DFT results

At the ωB97M-V//ωB97X-D3(BJ) level, the gas-phase dissociation Sn(NMe2)4⁻ → Sn(NMe2)3 + NMe2⁻ (remark: not checked against measurements) shows a dissociation energy (T = 0 K) of 2.22 eV.
According to transition-state theory on r²SCAN+rVV10, tricarbonyl(trimethylenemethane)ruthenium adsorbed on a full inhibitor layer of pyridine (bound by pyridine + H* → C5H6N*; 1.4 per nm²) on a-TiO$_{2}$ (4.1 OH/nm²) (surface cell area 1.46 nm², p = 10 Pa) (remark: not checked against measurements; one patch of a glass that a learned potential made; the reference layer relaxed to a lower form; with estimated vibrations) has a log10 θ$_{eq}$ of the intact molecule at 250 °C, neglecting reactions of -7.3.
At the r²SCAN+rVV10 level, the reaction SiH4(g) → SiH3* + H* (dissociative adsorption) at the two atoms of one dimer (bare Ge and bare Ge) on clean Ge(001)-2×1 (2.56 nm² cell) shows a transition-state interatomic distance of the Si–Ge bond made in the reaction of 2.72 angstrom, a transition-state interatomic distance of the H–Ge bond made in the reaction of 1.69 angstrom, a transition-state interatomic distance of the Si–H bond broken in the reaction of 1.76 angstrom and a lower bound on ν$_{imag}$ at the transition state of 267 cm⁻¹.
At the r²SCAN+rVV10 level, tetragonal (P42/nmc) ZrO2 with N on 3.12% of the anion sites and F on 3.12% of the anion sites (σ = 0, Zr$_{32}$O$_{60}$N$_{2}$F$_{2}$ supercell) (remark: not checked against measurements) shows a short lattice constant of the pseudocubic cell of 5.093 angstrom, an intermediate pseudo-cubic cell parameter of 5.093 angstrom and a longest cell edge in the pseudocubic setting of 5.208 angstrom.
According to rev-vdW-DF2//r²SCAN+rVV10, the reaction MoF6 → MoF5* + F* at a full inhibitor layer of aniline (bound by aniline → C6H6N* + ½ H2; 4.5 per nm²), less one molecule per cell, on pristine (100) surface of TiN (cell footprint 1.78 nm²) (remark: not checked against measurements) has a reaction energy from the separated reactants to the adsorbed products of -4.85 eV.
At the r²SCAN level, an O atom (bonded to 1 In, 1 Ga and 1 Zn at 1.87 to 2.06 Å) in amorphous InGaZnO4 (cooled at 3 K/ps) (defect-free, quenched sample 3) (remark: such values missed their lab check; a learned potential made the glass) shows an oxygen-17 quadrupolar coupling C_Q of 4.35 MHz and an asymmetry parameter of the nuclear quadrupole interaction of 0.41.
According to LAK on r²SCAN geometries, heavily bismuth-doped InAs (F-43m, 1.1×10²¹ dopant atoms/cm³ on 6.25% of the arsenic sites) (periodically arranged neutral impurities, cell dimensions from r2SCAN+rVV10 for the undoped crystal, no spin-orbit interaction) (remark: not checked against measurements) has a doping-induced valence band edge shift (aligned at the host cores) of 0.138 eV, a spectral weight retained by the valence band edge of 91 %, a Bi contribution to the valence band maximum of 12 %, a dopant-induced CB edge shift (host-core reference) of 0.036 eV, a remaining spectral weight at the bottom of the conduction band of 98 % and a Bi-projected weight of the conduction-band edge of 2.5 %.
According to PBE0-D3(BJ)//ωB97X-D3(BJ), the gas-phase dissociation MeSO3H → CH2SO2OH + H (parent molecule: methanesulfonic acid) (remark: not checked against measurements) has a bond cleavage energy at 0 K of 4.30 eV.
At the ωB97M-V//ωB97X-D3(BJ) level, the exit-channel complex of the gas-phase TiCl$_{4}$ + Al(CH$_{3}$)$_{3}$ → Ti(CH$_{3}$)Cl$_{3}$ + Al(CH$_{3}$)$_{2}$Cl ligand exchange (total electron spin 0) (remark: not checked against measurements) shows a ΔH_298 with respect to the isolated reactants of -87.9 kJ mol⁻¹.
According to r²SCAN+rVV10, the reaction Si-N + NH3 → Si-NH2 + H-N of one molecule with one Si-N bond in hydrogenated a-SiCN containing 21 atom % H (Si$_{46}$N$_{32}$C$_{26}$H$_{28}$ supercell) (at one 1.84 Å bond picked for a low transition state, with the attacked Si bonded to 1 N and 3 C, and the leaving N to 3 Si at angles of 84° and 132° to the bond, at the transition state) (remark: the glass is a bond-switching model) has a net charge on the attacked Si by Bader partitioning of 2.77 e, a net Bader charge on the departing N of -2.15 e, a Bader charge on the N atom of the molecule of -1.50 e and a Bader charge on the transferred H atom of 0.50 e.
At the r²SCAN+rVV10 level, a free-standing fluorite-type CeO$_{2}$ (Fm-3m) nanosheet with (111) faces and 3 cation layers (nothing adsorbed on either face) (remark: not checked against measurements; the k-mesh can miss a band edge) shows a two-surface average ionization energy (IE) of 6.59 eV, an E$_{vac}$ − E$_{CBM}$ averaged over both faces of 4.46 eV and a calculated bandgap energy (counting any surface states) of 2.13 eV.
According to PBE0-D3(BJ), the gas-phase reaction CH3NC(CH3)NCH2 → CH3NCCH2 + CH2NH has a size of the transition state's single imaginary frequency of 1234 cm⁻¹, a d(C–H) at the transition state for the bond being cleaved of 1.279 angstrom, a d(C–N) at the transition state for the bond being cleaved of 2.283 angstrom and a N-H bond length in the transition state (forming bond) of 1.434 angstrom.
At the LAK + Boltzmann transport with a constant mean free path level, B6 Ta5 (Cmmm) (r²SCAN geometry, a < c < b setting) (remark: not checked against measurements) shows a transverse orbital magnetoresistance Δρ/ρ at Bλ = 100 T nm (averaged over three axes) of 2.0 %, a transverse orbital magnetoresistance Δρ/ρ at Bλ = 1000 T nm (averaged over three axes) of 52 %, an orbital LMR at B × MFP = 100 T nm (mean of three axes) of 0.71 % and an orbital LMR at B × MFP = 1000 T nm (mean of three axes) of 14 %.
At the HISS level, F on O's site in amorphous In-Ga-Zn oxide (In:Ga:Zn = 1:1:2) (at an O site originally bonded to Ga at 1.82 Å, Zn at 1.96 Å, Zn at 1.97 Å, Fermi level at the conduction band minimum, against ½F2 and ½O2) (remark: a learned potential made the glass; not checked against measurements; one site in one model) shows an E^f (q = +1) of -0.31 eV and an E^f (q = -1) of 1.26 eV.
At the r²SCAN+rVV10//rev-vdW-DF2 level, the elementary step CCHCCHO* + O* → CCHCCO* + OH* on Ru(10$\bar{1}$5) (remark: not checked against measurements) shows a surface reaction energy ΔE, each adsorbate in its own cell of 0.51 eV.
At the r²SCAN + transition-state theory with a kT/h prefactor level, an O vacancy near the interface of amorphous HfO2 on amorphous Al2O3 (0.1 Å into the amorphous Al2O3 from interface 1, total charge +2, reaction: H in the O vacancy + H on a nearby anion → the vacancy + H2) (remark: one path at one site in one model; more than one step, with one saddle converged; not checked against measurements) shows a common logarithm of the forward rate coefficient in s⁻¹, with zero-point correction, at 125 °C of 4.4, a common logarithm of the forward rate coefficient in s⁻¹, with zero-point correction, at 400 °C of 8.1, a log10 of the backward rate constant in s⁻¹, including ZPE correction, at 125 °C of -1.7 and a log10 of the backward rate constant in s⁻¹, including ZPE correction, at 400 °C of 4.5.